DFT results

Compound, System, Functional, Remark, Result
Mo(110) (clean) vs. a-SiO2 (4.1 OH nm⁻²), "initial uptake of tricarbonyl(cycloheptatriene)molybdenum after the inhibitor acetylacetone (enol) (100 Pa; a layer with a one-molecule gap in each cell wherever it stays), precursor at 10 Pa", transition-state theory on r2SCAN+rVV10 (no better than guessing on published processes), "this method missed its lab check on sticking probabilities; first steps on ideal surfaces, not a film's selectivity; one patch of a glass that a learned potential made; the limits are for a further step that takes 1 s or no time; the slab has a lower form; this approach missed its lab check on selectivity; uptake on Mo(110) is rough; uptake on SiO2 may be too low", "log10 uptake-rate ratio, Mo(110) over SiO2, at 150 °C (lower bound) 0.8; log10 uptake-rate ratio, Mo(110) over SiO2, at 250 °C (lower bound) -2.7; log10 uptake-rate ratio, Mo(110) over SiO2, at 350 °C (lower bound) -4.7; upper limit of log10(R_Mo(110)/R_SiO2) for uptake at 150 °C 6.4; upper limit of log10(R_Mo(110)/R_SiO2) for uptake at 250 °C 8.5; upper limit of log10(R_Mo(110)/R_SiO2) for uptake at 350 °C 10.0"
RhCl3 adsorbed on Al/Rh-terminated RhAl(110), -, optB88-vdW//rev-vdW-DF2, "the same calculation in rev-vdW-DF2 missed its lab check on binding energies; some starts fell apart, so it may be short-lived", "G_ads (harmonic), 10 Pa, 200 °C -3.19 eV; G_ads (harmonic), 10 Pa, 300 °C -2.92 eV; G_ads (harmonic), 10 Pa, 400 °C -2.64 eV"
non-crystalline In-Ga oxide of metal composition In:Ga = 3:1, "In atom (with a share of the trapped electrons; neighbours O at 2.13, 2.21, 2.27 and 2.27 Å; nearest metal In at 2.72 Å; 5.64 Å from the defect) at interstitial H (charge -1; as a hydroxyl; nearest metals In at 2.6 Å, In at 2.6 Å, In at 2.6 Å, In at 2.8 Å and In at 3.1 Å)", HSE06 ΔSCF on r2SCAN geometries, "not checked against measurements; a learned potential made the glass; it may ionize in a larger cell; metals trap two of the electrons, and in HSE06 such forms are almost never as stable as charge +1; includes a lasting rearrangement of the glass; without the cell's charged background, about 0.2 eV higher per unit of positive charge", In 3d core-level shift (CLS) from the mean In binding energy in the pristine film -0.94 eV
non-crystalline In-Zn oxide of metal composition In:Zn = 1:3, "O atom (bonded to 4 Zn; 2.13 Å from the defect) at an O vacancy (charge 0; the missing O was bonded to 1 In and 3 Zn; nearest metals Zn at 1.7 Å, In at 1.9 Å, Zn at 1.9 Å, Zn at 2.2 Å and Zn at 3.0 Å)", r²SCAN, not checked against measurements; a learned potential made the glass; it may ionize in a larger cell; with the core hole its sign may differ, initial-state contribution to the O 1s binding energy shift from the average over O atoms in the defect-free film -0.04 eV; initial-state O 1s core-level shift (CLS) from the same atom's binding energy in the pristine structure 0.23 eV
amorphous Ga2O3 (a-Ga2O3), "O atom (bonded to 3 Ga; 3.83 Å from the defect) at an O vacancy (charge +2; the missing O was bonded to 3 Ga; nearest metals Ga at 2.6 Å, Ga at 2.8 Å, Ga at 2.8 Å, Ga at 3.0 Å and Ga at 3.2 Å)", r²SCAN, such values missed their lab check; a learned potential made the glass, oxygen-17 quadrupolar coupling C_Q 5.49 MHz; EFG asymmetry parameter η 0.60
clean W(110), "C atom (bonded to 3 H and C) of intact adsorbed EtCOOH, coverage 0.88 per nm²", RPBE ΔSCF on r2SCAN+rVV10 geometries, not checked against measurements, C 1s core-level shift vs. C bonded to 3 H and C in gaseous propanoic acid (adsorbate-free surface work function added) -1.57 eV
a-InGaZnO4 cooled at a rate of 3 × 10¹² K/s, "Ga atom (neighbours O at 1.85, 1.86, 1.86 and 1.87 Å; nearest metal Zn at 2.99 Å), defect-free, quenched sample 8", r2SCAN ΔSCF, not checked against measurements; a learned potential made the glass, Ga 2p core-level shift (CLS) from the mean Ga binding energy in the pristine film 0.01 eV
gaseous Mo(O)Me, name: methyloxomolybdenum, ωB97M-V without VV10//ωB97X-D3(BJ), not checked against measurements, average static electronic dipole polarizability 10.2 Å3